C₁₀H₁₁NO₂S (No. 2) | r²SCAN+rVV10 shifted to the HSE06 gap | V-number 11